formula; theory; remark; result
R-3m PdCoO2(0001) on Cmcm InVO4(001); r2SCAN+rVV10 with HSE06 band edges; this method failed a lab check: a barrier's change between two metals on one substrate; "Schottky barrier height for electrons 2.16 eV; Schottky barrier height for holes 2.49 eV"
Cmcm TaB(010) on Cmc21 ZrGeTe4(010); r2SCAN+rVV10; this method failed a lab check: work of separation; work of separation per unit area 2.44 J m⁻²
HfTa on top of amorphous ZrO2; r2SCAN with HSE06 band edges; "a learned potential made the glass; doubtful"; Schottky barrier height for holes 4.22 eV
Fm-3m Au(111) on Cmcm Sr3Sn2O7(001), fit 2; r2SCAN+rVV10 with HSE06 band edges; this method failed a lab check: a barrier's change between two metals on one substrate; "Schottky barrier height for electrons 1.68 eV; Schottky barrier height for holes 2.45 eV"
NbN(110) (rock salt structure)–Cu(001) interface; r2SCAN+rVV10; -; interfacial spacing d 1.98 Å
C2/c Pd5B2(100) on P63/mmc LiO(11-20); r2SCAN+rVV10 with HSE06 band edges; this method failed a lab check: a barrier's change between two metals on one substrate; "Schottky barrier height for electrons 2.33 eV; Schottky barrier height for holes 2.04 eV"
P4/nmm AgLaOS(001)/Cm B4C(010) interface; r2SCAN+rVV10 with HSE06 band edges; -; "Ev(AgLaOS) - Ev(B4C) -0.0829 eV; Ec(AgLaOS) - Ec(B4C) -1.47 eV"
ZnTe/ZnxCd1−xSe (x = 0.5) on a (001) InP substrate; HSE06 with spin–orbit coupling; -; "Ec(Zn0.5Cd0.5Se) - Ec(ZnTe) -1.27 eV; Ev(ZnTe) - Ev(Zn0.5Cd0.5Se) 1.00 eV; calculated energy gap of ZnTe 2.02 eV; calculated energy gap of Zn0.5Cd0.5Se 1.75 eV"
F-43m ZnS(110)/R-3m Bi2Te3(0001) interface; r2SCAN+rVV10; -; "work of separation per unit area 0.261 J m⁻²; smallest cross-interface atomic separation 3.21 Å; interface dipole Δ 0.349 eV"
P-3m1 Nd2O3(0001) on R-3m Bi2Te3(0001); r2SCAN+rVV10; -; "work of separation per unit area 0.307 J m⁻²; smallest cross-interface atomic separation 3.25 Å; interface dipole Δ 0.00856 eV"
F-43m GaP(110)/Pm-3m TlCl(110) interface; r2SCAN+rVV10; -; "work of separation per unit area 0.657 J m⁻²; smallest cross-interface atomic separation 2.43 Å; interface dipole Δ 1.17 eV"
F-43m InSb(111)B/R-3c Al2O3(0001) interface, lattice match 3; r2SCAN+rVV10; -; "work of separation per unit area 1.09 J m⁻²; smallest cross-interface atomic separation 2.18 Å; interface dipole Δ -0.847 eV"